With PBE, we obtain for zincblende gallium(III) antimonide ([110] axis strained uniaxially by -1.5%) a density of 5.341 g/cm³, a mean distance to the nearest neighbour of 2.679 Å, a shortest distance from Ga to its first shell of neighbours of 2.679 Å, a longest distance from Ga to its first shell of neighbours of 2.690 Å and a mean transverse strain of 0.354 %. Measurements on unstrained GaSb (zincblende, F-43m) find a density of 5610 kg/m³ (298 K). With PBE, we obtain for NiAs-type MnN (P63/mmc) (remark: not the ground state) a density of 6.807 g/cm³, a mean distance to the nearest neighbour of 2.037 Å, a lattice constant a of 2.799 Å, a lattice constant c of 4.957 Å and a mean distance from the Mn site to its 6 nearest neighbours of 2.037 Å.